1. CaCu₄Zn₂ in I4/mmm, No. 139: MACE-MPA-0 (machine-learned potential) frequency of the lowest Γ-point optical mode (negative values denote imaginary frequencies) 87.97 cm-1
2. Hf2MoPd in P4/mmm: r2SCAN frequency of the lowest Γ-point optical mode (negative values denote imaginary frequencies) 78.11 cm-1